DFT results

Q: What does PBEsol on HSE06 geometries give for Ca on the Ga site neighboring N on the O site in monoclinic gallium(III) oxide (charge +3, spin 1/2, on the O site with 3 Ga at a mean 1.91 Å and the Ga site with 6 O at a mean 2.00 Å, about C1 symmetry, nucleus: Ga with 4 O at 1.77 to 2.02 Å, 2.6 Å from the atom with the most spin) (remark: the isotropic part lacks core polarization)?
A: The isotropic ⁶⁹Ga hyperfine coupling a is 87.2 MHz and the axial ⁶⁹Ga hyperfine coupling b (A∥ = a + 2b) is 7.17 MHz.

Q: What does HSE06 hybrid DFT give for Re on the Ga site in hexagonal gallium(III) nitride (charge +3, spin 1/2, about Cs symmetry, nucleus: Ga with 4 N at 1.91 to 2.05 Å, 3.28 Å from the atom with the most spin, mean of 4 alike) (remark: the isotropic part lacks core polarization)?
A: The isotropic ⁶⁹Ga hyperfine coupling a is 52.5 MHz and the axial ⁶⁹Ga hyperfine coupling b (A∥ = a + 2b) is 5.85 MHz.